amorphous InGaZnO4 of low density (5.53 g/cm³), O atom (neighbours Ga at 1.83 Å (which has 4 O), Ga at 1.83 Å (2 O), Zn at 2.00 Å (4 O); 2.89 Å from the defect) at an O vacancy holding one H (charge 0; as H on metal; the missing O was bonded to 1 Ga and 2 Zn; nearest metals Zn at 1.6 Å, Zn at 1.8 Å, Ga at 2.2 Å, Zn at 3.3 Å and Ga at 3.3 Å); HSE06 on r2SCAN geometries (remark: a learned potential made the glass; this form is never the stable one in HSE06); net s spin on the atom (in its PAW sphere): 0.005 electrons; net p spin on the atom (in its PAW sphere): 0.068 electrons